First-principles data

carbon–oxygen neutral-atom pair in isolation, b = 0 trajectory on the lowest electronic state found, as a function of relative translational energy by scalar-relativistic Hartree-Fock (remark: not checked against measurements) => closest-approach distance at 1000 eV 0.2166 Å, closest-approach distance at 3000 eV 0.1175 Å
tin–platinum neutral-atom pair in isolation, b = 0 trajectory on the lowest electronic state found, as a function of relative translational energy by scalar-relativistic PBE0 (remark: not checked against measurements; lacks spin-orbit coupling, which matters here) => closest-approach distance at 1 eV 1.881 Å, closest-approach distance at 3 eV 1.826 Å, closest-approach distance at 10 eV 1.696 Å, closest-approach distance at 30 eV 1.513 Å, closest-approach distance at 100 eV 1.259 Å, closest-approach distance at 300 eV 1.009 Å
manganese–indium neutral-atom pair in isolation, b = 0 trajectory on the lowest electronic state found, as a function of relative translational energy by scalar-relativistic ωB97M-V (remark: not checked against measurements) => closest-approach distance at 1000 eV 0.609 Å, closest-approach distance at 3000 eV 0.4318 Å
cesium–lutetium neutral-atom pair in isolation, b = 0 trajectory on the lowest electronic state found, as a function of relative translational energy by scalar-relativistic Hartree-Fock (remark: not checked against measurements) => closest-approach distance at 1 eV 2.823 Å, closest-approach distance at 3 eV 2.465 Å, closest-approach distance at 10 eV 2.045 Å, closest-approach distance at 30 eV 1.670 Å, closest-approach distance at 100 eV 1.302 Å, closest-approach distance at 300 eV 1.010 Å
cadmium–rhenium neutral-atom pair in isolation, b = 0 trajectory on the lowest electronic state found, as a function of relative translational energy by scalar-relativistic r²SCAN (remark: not checked against measurements) => closest-approach distance at 300 eV 0.975 Å, closest-approach distance at 1000 eV 0.737 Å, closest-approach distance at 3000 eV 0.543 Å
lithium–copper neutral-atom pair in isolation, b = 0 trajectory on the lowest electronic state found, as a function of relative translational energy by scalar-relativistic MP2 (remark: not checked against measurements) => closest-approach distance at 1 eV 1.459 Å, closest-approach distance at 3 eV 1.312 Å, closest-approach distance at 10 eV 1.070 Å, closest-approach distance at 30 eV 0.845 Å, closest-approach distance at 100 eV 0.619 Å, closest-approach distance at 300 eV 0.4239 Å
neon–thallium neutral-atom pair in isolation, b = 0 trajectory on the lowest electronic state found, as a function of relative translational energy by scalar-relativistic r²SCAN (remark: not checked against measurements) => closest-approach distance at 300 eV 0.765 Å, closest-approach distance at 1000 eV 0.537 Å, closest-approach distance at 3000 eV 0.3664 Å
an isolated pair of neutral Li and Mo atoms, lowest electronic state found, head-on collision, by centre-of-mass energy by scalar-relativistic MP2 (remark: not checked against measurements) => closest-approach distance at 10 eV 1.249 Å, closest-approach distance at 30 eV 0.979 Å, closest-approach distance at 100 eV 0.712 Å, closest-approach distance at 300 eV 0.501 Å, closest-approach distance at 1000 eV 0.3164 Å, closest-approach distance at 3000 eV 0.1823 Å
phosphorus–osmium neutral-atom pair in isolation, b = 0 trajectory on the lowest electronic state found, as a function of relative translational energy by scalar-relativistic r²SCAN (remark: not checked against measurements; lacks spin-orbit coupling, which matters here) => closest-approach distance at 1 eV 1.616 Å, closest-approach distance at 3 eV 1.566 Å, closest-approach distance at 10 eV 1.452 Å, closest-approach distance at 30 eV 1.280 Å, closest-approach distance at 100 eV 1.037 Å, closest-approach distance at 300 eV 0.811 Å
an isolated pair of neutral C and Rh atoms, lowest electronic state found, head-on collision, by centre-of-mass energy by scalar-relativistic PBE0 (remark: not checked against measurements) => closest-approach distance at 1 eV 1.224 Å, closest-approach distance at 3 eV 1.189 Å, closest-approach distance at 10 eV 1.104 Å, closest-approach distance at 30 eV 0.973 Å, closest-approach distance at 100 eV 0.791 Å, closest-approach distance at 300 eV 0.609 Å
an isolated pair of neutral Cd and Xe atoms, lowest electronic state found, head-on collision, by centre-of-mass energy by scalar-relativistic ωB97M-V (remark: not checked against measurements) => closest-approach distance at 1000 eV 0.734 Å, closest-approach distance at 3000 eV 0.529 Å
scandium–tungsten neutral-atom pair in isolation, b = 0 trajectory on the lowest electronic state found, as a function of relative translational energy by scalar-relativistic PBE0 (remark: not checked against measurements) => closest-approach distance at 300 eV 0.839 Å, closest-approach distance at 1000 eV 0.617 Å, closest-approach distance at 3000 eV 0.440 Å
phosphorus–tantalum neutral-atom pair in isolation, b = 0 trajectory on the lowest electronic state found, as a function of relative translational energy by scalar-relativistic Hartree-Fock (remark: not checked against measurements; lacks spin-orbit coupling, which matters here) => closest-approach distance at 1 eV 1.850 Å, closest-approach distance at 3 eV 1.753 Å, closest-approach distance at 10 eV 1.570 Å, closest-approach distance at 30 eV 1.329 Å, closest-approach distance at 100 eV 1.052 Å, closest-approach distance at 300 eV 0.807 Å
an isolated pair of neutral O and Kr atoms, lowest electronic state found, head-on collision, by centre-of-mass energy by scalar-relativistic ωB97M-V (remark: not checked against measurements) => closest-approach distance at 1 eV 2.079 Å, closest-approach distance at 3 eV 1.487 Å, closest-approach distance at 10 eV 1.262 Å, closest-approach distance at 30 eV 1.065 Å, closest-approach distance at 100 eV 0.845 Å, closest-approach distance at 300 eV 0.635 Å
an isolated pair of neutral Te and Au atoms, lowest electronic state found, head-on collision, by centre-of-mass energy by scalar-relativistic ωB97M-V (remark: not checked against measurements) => closest-approach distance at 1 eV 1.999 Å, closest-approach distance at 3 eV 1.914 Å, closest-approach distance at 10 eV 1.748 Å, closest-approach distance at 30 eV 1.538 Å, closest-approach distance at 100 eV 1.276 Å, closest-approach distance at 300 eV 1.029 Å
ruthenium–cesium neutral-atom pair in isolation, b = 0 trajectory on the lowest electronic state found, as a function of relative translational energy by scalar-relativistic CCSD(T) (remark: not checked against measurements) => closest-approach distance at 1000 eV 0.719 Å, closest-approach distance at 3000 eV 0.519 Å
an isolated pair of neutral Na and Si atoms, lowest electronic state found, head-on collision, by centre-of-mass energy by scalar-relativistic CCSD(T) (remark: not checked against measurements) => closest-approach distance at 1 eV 1.908 Å, closest-approach distance at 3 eV 1.728 Å, closest-approach distance at 10 eV 1.392 Å, closest-approach distance at 30 eV 1.061 Å, closest-approach distance at 100 eV 0.789 Å, closest-approach distance at 300 eV 0.581 Å
cobalt–barium neutral-atom pair in isolation, b = 0 trajectory on the lowest electronic state found, as a function of relative translational energy by scalar-relativistic r²SCAN (remark: not checked against measurements) => closest-approach distance at 300 eV 0.858 Å, closest-approach distance at 1000 eV 0.629 Å, closest-approach distance at 3000 eV 0.4521 Å
an isolated pair of neutral Rh and Pt atoms, lowest electronic state found, head-on collision, by centre-of-mass energy by scalar-relativistic ωB97M-V (remark: not checked against measurements; lacks spin-orbit coupling, which matters here) => closest-approach distance at 1 eV 1.854 Å, closest-approach distance at 3 eV 1.782 Å, closest-approach distance at 10 eV 1.634 Å, closest-approach distance at 30 eV 1.440 Å, closest-approach distance at 100 eV 1.193 Å
nitrogen–vanadium neutral-atom pair in isolation, b = 0 trajectory on the lowest electronic state found, as a function of relative translational energy by scalar-relativistic LDA (remark: not checked against measurements) => closest-approach distance at 1 eV 1.143 Å, closest-approach distance at 3 eV 1.110 Å, closest-approach distance at 10 eV 1.024 Å, closest-approach distance at 30 eV 0.891 Å, closest-approach distance at 100 eV 0.711 Å, closest-approach distance at 300 eV 0.539 Å
lithium–iridium neutral-atom pair in isolation, b = 0 trajectory on the lowest electronic state found, as a function of relative translational energy by scalar-relativistic ωB97M-V (remark: not checked against measurements; lacks spin-orbit coupling, which matters here) => closest-approach distance at 1 eV 1.564 Å, closest-approach distance at 3 eV 1.426 Å, closest-approach distance at 10 eV 1.197 Å, closest-approach distance at 30 eV 0.971 Å, closest-approach distance at 100 eV 0.736 Å
an isolated pair of neutral Be and Sr atoms, lowest electronic state found, head-on collision, by centre-of-mass energy by scalar-relativistic r²SCAN (remark: not checked against measurements) => closest-approach distance at 1000 eV 0.3438 Å, closest-approach distance at 3000 eV 0.2009 Å
an isolated pair of neutral Na and Zr atoms, lowest electronic state found, head-on collision, by centre-of-mass energy by scalar-relativistic Hartree-Fock (remark: not checked against measurements) => closest-approach distance at 1000 eV 0.4849 Å, closest-approach distance at 3000 eV 0.3159 Å
pair of neutral Re atoms in vacuum, b = 0 trajectory on the lowest electronic state found, as a function of relative translational energy by scalar-relativistic ωB97M-V (remark: not checked against measurements; lacks spin-orbit coupling, which matters here) => closest-approach distance at 1 eV 1.823 Å, closest-approach distance at 3 eV 1.734 Å, closest-approach distance at 10 eV 1.589 Å, closest-approach distance at 30 eV 1.418 Å, closest-approach distance at 100 eV 1.198 Å